Simulation summary

1. gaseous Mo(PF3)4, name: tetrakis(trifluorophosphine)molybdenum: binary-encounter-Bethe (BEB) theory on G0W0 levels//ωB97X-D3(BJ) (remark: not checked against measurements) total cross section for ionization by electron impact at 70 eV 28.2 Å², total cross section for ionization by electron impact at 100 eV 29.5 Å², total cross section for ionization by electron impact at 200 eV 26.2 Å², total cross section for ionization by electron impact at 500 eV 16.9 Å², total cross section for ionization by electron impact at 1000 eV 10.7 Å²
2. gaseous FeI2(CO), name: carbonyldiiodoiron: binary-encounter-Bethe (BEB) theory on G0W0 levels//ωB97X-D3(BJ) (remark: not checked against measurements) total cross section for ionization by electron impact at 70 eV 17.0 Å², total cross section for ionization by electron impact at 100 eV 16.1 Å², total cross section for ionization by electron impact at 200 eV 12.6 Å², total cross section for ionization by electron impact at 500 eV 7.47 Å², total cross section for ionization by electron impact at 1000 eV 4.57 Å²
3. gaseous Te(OH)(OtBu), name: (tert-butoxo)(hydroxo)tellurium: binary-encounter-Bethe (BEB) theory on Hartree-Fock orbitals with an ωB97M-V threshold (remark: not checked against measurements) total cross section for ionization by electron impact at 70 eV 17.9 Å², total cross section for ionization by electron impact at 100 eV 17.6 Å², total cross section for ionization by electron impact at 200 eV 14.0 Å², total cross section for ionization by electron impact at 500 eV 8.29 Å², total cross section for ionization by electron impact at 1000 eV 5.04 Å²
4. gaseous Sb(vinyl), name: vinylantimony: binary-encounter-Bethe (BEB) theory on G0W0 levels//ωB97X-D3(BJ) (remark: not checked against measurements) total cross section for ionization by electron impact at 70 eV 10.4 Å², total cross section for ionization by electron impact at 100 eV 9.62 Å², total cross section for ionization by electron impact at 200 eV 7.14 Å², total cross section for ionization by electron impact at 500 eV 3.98 Å², total cross section for ionization by electron impact at 1000 eV 2.36 Å²
5. gaseous Pd(NH2)(hfac), name: amido(hexafluoroacetylacetonato)palladium: binary-encounter-Bethe (BEB) theory on G0W0 levels//ωB97X-D3(BJ) (remark: not checked against measurements) total cross section for ionization by electron impact at 70 eV 25.8 Å², total cross section for ionization by electron impact at 100 eV 26.8 Å², total cross section for ionization by electron impact at 200 eV 23.6 Å², total cross section for ionization by electron impact at 500 eV 15.1 Å², total cross section for ionization by electron impact at 1000 eV 9.52 Å²
6. gaseous SeMe(NEt2), name: (diethylamido)(methyl)selenium: binary-encounter-Bethe (BEB) theory on Hartree-Fock orbitals with an ωB97M-V threshold (remark: not checked against measurements) total cross section for ionization by electron impact at 70 eV 20.0 Å², total cross section for ionization by electron impact at 100 eV 19.3 Å², total cross section for ionization by electron impact at 200 eV 15.1 Å², total cross section for ionization by electron impact at 500 eV 8.73 Å², total cross section for ionization by electron impact at 1000 eV 5.27 Å²
7. gaseous AgCl(N2), name: chloro(dinitrogen)silver: binary-encounter-Bethe (BEB) theory on G0W0 levels//ωB97X-D3(BJ) (remark: not checked against measurements) total cross section for ionization by electron impact at 70 eV 12.2 Å², total cross section for ionization by electron impact at 100 eV 12.0 Å², total cross section for ionization by electron impact at 200 eV 9.91 Å², total cross section for ionization by electron impact at 500 eV 6.05 Å², total cross section for ionization by electron impact at 1000 eV 3.73 Å²
8. gaseous FeS2, name: iron disulfide: binary-encounter-Bethe (BEB) theory on G0W0 levels//ωB97X-D3(BJ) (remark: not checked against measurements; a ground state's spin is unsure; spin-contaminated) total cross section for ionization by electron impact at 70 eV 11.3 Å², total cross section for ionization by electron impact at 100 eV 10.8 Å², total cross section for ionization by electron impact at 200 eV 8.55 Å², total cross section for ionization by electron impact at 500 eV 5.11 Å², total cross section for ionization by electron impact at 1000 eV 3.14 Å²
9. gaseous ReOCl3, name: trichlorooxorhenium: binary-encounter-Bethe (BEB) theory on G0W0 levels//ωB97X-D3(BJ) (remark: not checked against measurements) total cross section for ionization by electron impact at 70 eV 16.2 Å², total cross section for ionization by electron impact at 100 eV 15.8 Å², total cross section for ionization by electron impact at 200 eV 12.5 Å², total cross section for ionization by electron impact at 500 eV 7.37 Å², total cross section for ionization by electron impact at 1000 eV 4.47 Å²
10. gaseous Ta(O)H2, name: dihydridooxotantalum: binary-encounter-Bethe (BEB) theory on G0W0 levels//ωB97X-D3(BJ) (remark: not checked against measurements) total cross section for ionization by electron impact at 70 eV 7.66 Å², total cross section for ionization by electron impact at 100 eV 7.43 Å², total cross section for ionization by electron impact at 200 eV 5.94 Å², total cross section for ionization by electron impact at 500 eV 3.53 Å², total cross section for ionization by electron impact at 1000 eV 2.15 Å²
11. gaseous SiMe3(acac), name: (acetylacetonato)trimethylsilane: binary-encounter-Bethe (BEB) theory on G0W0 levels//ωB97X-D3(BJ) (remark: not checked against measurements) total cross section for ionization by electron impact at 70 eV 28.1 Å², total cross section for ionization by electron impact at 100 eV 27.5 Å², total cross section for ionization by electron impact at 200 eV 22.0 Å², total cross section for ionization by electron impact at 500 eV 12.9 Å², total cross section for ionization by electron impact at 1000 eV 7.85 Å²
12. gaseous TeCl(NiPr2), name: chloro(diisopropylamido)tellurium: binary-encounter-Bethe (BEB) theory on G0W0 levels//ωB97X-D3(BJ) (remark: not checked against measurements) total cross section for ionization by electron impact at 70 eV 28.9 Å², total cross section for ionization by electron impact at 100 eV 27.7 Å², total cross section for ionization by electron impact at 200 eV 21.3 Å², total cross section for ionization by electron impact at 500 eV 12.2 Å², total cross section for ionization by electron impact at 1000 eV 7.35 Å²
13. gaseous AuMe(CO), name: carbonyl(methyl)gold: binary-encounter-Bethe (BEB) theory on G0W0 levels//ωB97X-D3(BJ) (remark: not checked against measurements) total cross section for ionization by electron impact at 70 eV 12.7 Å², total cross section for ionization by electron impact at 100 eV 12.6 Å², total cross section for ionization by electron impact at 200 eV 10.3 Å², total cross section for ionization by electron impact at 500 eV 6.24 Å², total cross section for ionization by electron impact at 1000 eV 3.83 Å²
14. gaseous BHEt, name: ethylhydridoboron: binary-encounter-Bethe (BEB) theory on G0W0 levels//ωB97X-D3(BJ) (remark: not checked against measurements) total cross section for ionization by electron impact at 70 eV 8.68 Å², total cross section for ionization by electron impact at 100 eV 8.31 Å², total cross section for ionization by electron impact at 200 eV 6.42 Å², total cross section for ionization by electron impact at 500 eV 3.69 Å², total cross section for ionization by electron impact at 1000 eV 2.22 Å²
15. gaseous MoEtCl4, name: tetrachloro(ethyl)molybdenum: binary-encounter-Bethe (BEB) theory on G0W0 levels//ωB97X-D3(BJ) (remark: not checked against measurements) total cross section for ionization by electron impact at 70 eV 25.0 Å², total cross section for ionization by electron impact at 100 eV 24.0 Å², total cross section for ionization by electron impact at 200 eV 18.6 Å², total cross section for ionization by electron impact at 500 eV 10.7 Å², total cross section for ionization by electron impact at 1000 eV 6.44 Å²
16. gaseous Ti(OMe)4(NHMe2), name: (dimethylamine)tetramethoxotitanium: binary-encounter-Bethe (BEB) theory on Hartree-Fock orbitals with an ωB97M-V threshold (remark: not checked against measurements) total cross section for ionization by electron impact at 70 eV 28.3 Å², total cross section for ionization by electron impact at 100 eV 28.3 Å², total cross section for ionization by electron impact at 200 eV 23.4 Å², total cross section for ionization by electron impact at 500 eV 14.2 Å², total cross section for ionization by electron impact at 1000 eV 8.69 Å²